r2SCAN gives trigonal Ge3 La2 Ni2 Pd2 Zn3 (P-3m1) (remark: doubtful: it includes the strain energy of another functional's geometry) a ΔE_mix vs. P6/mmm La2Pd4Zn3Ge3 and P6/mmm La2Ni4Zn3Ge3 of 23.82 meV/atom.